Calculated properties

With EAM (force field), we obtain for tetragonal Fe-Co-Pd compound Fe₂CoPd (P4/mmm) a lowest optical phonon at the zone centre (negative if imaginary) of 150.6 cm⁻¹.

Calculations on orthorhombic magnesium hafnium oxide MgHf₂O₅ (Cmcm) (pressure: 5 GPa) with GGA-PBEsol yield a volume of 12.7 Å³ per atom.

With GGA-PBE, we obtain for C (Fd-3m) a theoretical smallest direct gap of 5.576 eV. When it is measured, the smallest direct gap is 7.3 eV (diamond).

Calculations on trigonal TaSi₃C₄ (P3m1) with GGA-PBE yield a density of states within about 0.2 eV of the Fermi level of 0.350 states/eV per atom.

With optB88-vdW, we obtain for orthorhombic ordered Ge₀.₂₅Si₀.₇₅O₂ (Immm) (+1.5% (010) biaxial strain) a mean electron effective mass of 0.40 electron masses.

Calculations on GeSiO4 (I41md) (+2.25% uniaxial strain along [001], other dimensions held) with GLLB-SC yield a theoretical smallest direct gap of 4.799 eV.

With GGA-PBEsol, we obtain for TiO₂(B) (C2/m) (-1.5% strain applied along the [010] axis) a longest distance from Ti to its first shell of neighbours of 2.146 Å and a mean transverse strain of 0.481 %.

Calculations on Be3ZnSe4 (P-43m) with PET-OMat-S (machine-learned potential) yield a shear modulus (Hill average) of 43.74 GPa, a Young's modulus (Hill average) of 108.2 GPa, an elastic constant C11 of 110.4 GPa, an elastic constant C12 of 47.32 GPa, an elastic constant C44 of 54.44 GPa and a Poisson's ratio (Hill average) of 0.236.

With GGA-PBE, we obtain for Ti3Nb2N5 (Immm) a density of states within about 0.2 eV of the Fermi level of 0.458 states/eV per atom.

Calculations on W3MoS6Se2 (P3m1) (-1.5% uniaxial strain along [11-20]) with PBE+D3(BJ) yield a mean transverse strain of 0.251 %.

Calculations on monoclinic ordered Ta₀.₂₅Nb₀.₇₅P (Pm) with MACE-MPA-0 (machine-learned potential) (remark: without LO-TO splitting) yield a highest zone-center phonon frequency of 354 cm⁻¹.

Calculations on monoclinic ordered Sc₀.₅In₀.₅N (Pm) (+3% strain applied along the [100] axis) with GGA-PBEsol yield a volume of 12.1 Å³ per atom.

Calculations on orthorhombic lithium molybdenum oxide LiMo₃O₄ (Cmmm) (pressure: 20 GPa) with r²SCAN yield a theoretical band gap of 0.00 eV.

Calculations on trigonal ordered Ga₀.₅Al₀.₅As₀.₅Sb₀.₅ (P3m1) with PET-MAD-S 1.6 (machine-learned potential) yield a shear modulus (Hill average) of 32.46 GPa, a Young's modulus (Hill average) of 81.69 GPa, an elastic constant C11 of 99.80 GPa, an elastic constant C12 of 36.24 GPa, an elastic constant C13 of 27.22 GPa and an elastic constant C33 of 126.8 GPa.

Calculations on monoclinic Rh-Cu-Al compound RhCu₂Al₆ (P2/m) with MS2 yield a density of states within about 0.2 eV of the Fermi level of 0.314 states/eV per atom.

With PET-MAD-S 1.6+D3(BJ) (machine-learned potential), we obtain for SnSiGe2 (P3m1) (-1.2% uniaxial strain along [11-20]) (remark: without LO-TO splitting) a highest zone-center phonon frequency of 392 cm⁻¹.

Calculations on monoclinic Au-Cu-Sn compound AuCu₅Sn₆ (C2/m) (uniaxially strained by +1.5% along [100], zero transverse strain) with GGA-PBEsol yield a mean distance to the nearest neighbour of 2.620 Å, a shortest distance from Au to its first shell of neighbours of 2.549 Å and a longest distance from Au to its first shell of neighbours of 2.825 Å.

With rev-vdW-DF2, we obtain for WMoO6 (Pm) (+2% biaxial strain in the (001) plane) a lattice constant a of 3.919 Å, a lattice constant b of 3.814 Å, a lattice constant c of 7.101 Å, a density of 6.062 g/cm³, a mean distance to the nearest neighbour of 1.792 Å and a shortest distance from Mo to its first shell of neighbours of 1.679 Å.

With PBE+D3(BJ), we obtain for hexagonal NaGaSeTe (P6̄m2) (in the InGaSeTe lattice) a density of states within about 0.2 eV of the Fermi level of 0.794 states/eV per atom.

Calculations on orthorhombic ordered Cd₀.₅Hg₀.₅Se₀.₅Te₀.₅ (Pmm2) with GGA-PBE (remark: without LO-TO splitting) yield a highest zone-center phonon frequency of 157 cm⁻¹.

With MACE-MPA-0 (machine-learned potential), we obtain for orthorhombic Ti₄CN₃ (Cmmm) (-0.8% strain applied along the [001] axis) a volume of 9.6 Å³ per atom.

Calculations on In3GaSbAs3 (Pmm2) (+2% biaxial strain in the (001) plane) with PBEsol0 yield a theoretical band gap of 0.69 eV.

With GGA-PBE, we obtain for SnAl2 (Immm) (-0.8% biaxial strain in the (010) plane) a longest distance from Al to its first shell of neighbours of 3.195 Å and a strain normal to the (010) plane of 0.474 %.

Calculations on orthorhombic Mo-Ir-Pt-Ag compound Mo₄IrPt₂Ag (Pmm2) (+1.5% (001) biaxial strain, out-of-plane dimension fixed) with LDA yield a density of states within about 0.2 eV of the Fermi level of 0.734 states/eV per atom, an energy relative to the unstrained cell of 15.09 meV/atom and a mean in-plane stress, positive in tension of 10.30 GPa.

With GGA-PBE, we obtain for orthorhombic hafnium cobalt nickel silicide HfCoNiSi₂ (F222) (I4̄m2 ordered phase) (remark: doubtful) a volume of 13.6 Å³ per atom.

With GGA-PBEsol, we obtain for cubic ordered Al₀.₂₅In₀.₇₅P (P4̄3m) (+1% strain applied along the [110] axis) (remark: without LO-TO splitting) a highest zone-center phonon frequency of 394 cm⁻¹.

With HSE06, we obtain for rhombohedral lanthanum bismuth aluminum oxide LaBiAl₂O₆ (R32) a theoretical smallest direct gap of 3.837 eV.

Calculations on orthorhombic sodium thallium manganese oxide Na₄TlMnO₄ (Pmn2₁) with PBE+U yield a largest spin moment on one atom of 3.800 μB.

With GGA-PBEsol, we obtain for wurtzite InP (P63mc) (-1% biaxial strain in the (0001) plane) a strain normal to the (0001) plane of 0.576 %.

Calculations on orthorhombic ordered SnS₀.₂₅Se₀.₃₇₅Te₀.₃₇₅ (Pmm2) (+2% (010) biaxial strain) with HSE06 yield a theoretical smallest direct gap of 0.429 eV.

Calculations on TaAlCo4 (F-43m) with GGA-PBE yield a density of states within about 0.2 eV of the Fermi level of 1.229 states/eV per atom.

With LDA, we obtain for monoclinic indium vanadium telluride InVTe₄ (P2₁/m) (FM state) (remark: doubtful: it includes the strain energy of another functional's geometry) a formation energy of -0.15 eV per atom.